Computed values

With PBEsol on HSE06 geometries, we obtain for the B_{Si}-Zn_{Si} associate in diamond cubic Si (charge 0, spin 1/2, about Cs symmetry, nucleus: Zn with 3 Si at 2.34 to 2.42 Å, part of the defect, 2.42 Å from the atom with the most spin) (remark: the ground state is unsure; probably depends on the cell's size) a ⁶⁷Zn quadrupolar coupling constant C_Q of 48.7 MHz and a ∫(ρ↑ − ρ↓) dV over the atom's Voronoi cell of 0.079 electrons. With r2SCAN+rVV10, we obtain for the reaction O-H* + O-GaMe2* → (O)2GaMe* + CH4 (later ligand exchange; following O-H* + GaMe3 → O-GaMe2* + CH4; the grafted Ga is bonded to one O and one OH of the surface) on hydroxylated rutile SnO2(110) with terminal OH at 4.7 nm⁻² and bridging OH at 4.7 nm⁻² (A = 1.29 nm² per surface cell) (remark: other bonds change too; sensitive to the slab's thickness) an E_ZPE(TS) − E_ZPE(initial state) of -0.11 eV and a difference in zero-point energy between the separated products and the reactant state (products minus reactant) of -0.06 eV.